Calculated properties

Formula  Space group  Case  Functional  Surface energy [J/m²]
(1 0 0)-oriented monoclinic Ag$_8$Au$_3$ surface  C2/m  film thickness 4.4 Å  SevenNet-l3i5 (machine-learned potential)  1.0